crystal & symmetry & system & method & remark & distance from Mg to its nearest atom (at the core, charge -1) [Å] & Löwdin charge of Mg (at the core, charge -1) [e] & Hirshfeld moment of Mg (at the core, charge -1) [μB] & distance of its best site from the core's centre (charge -1) [Å] & excess Voronoi volume of its best site in the clean core (charge -1) [%] \\
\hline
carborundum & F-43m, #216 & substitutional Mg on the Si site at the Si core of a Lomer dislocation, Burgers vector 1/2⟨110⟩, line along ⟨110⟩, glide plane (001), core structure: 5/7 ring, one defect per 12.3 Å of line & r²SCAN & the crystal between the cell's cores is strongly sheared & 2.15 & 1.53 & 0.05 & 1.7 & 14.5 \\